With r²SCAN+rVV10, we obtain for K2ReOCl5 (Pnma) an atomic volume of 24 A^3/atom.